Simulation summary

an isolated pair of neutral Cr and Sn atoms, lowest electronic state found, the interaction energy over the bare nuclei's repulsion by scalar-relativistic r2SCAN (remark: not checked against measurements) => screening function at r = 1.3 Å 0.00350, screening function at r = 1.4 Å 0.00245, screening function at r = 1.5 Å 0.00168, screening function at r = 1.6 Å 0.00114, screening function at r = 1.8 Å 0.000469, screening function at r = 2 Å 0.000121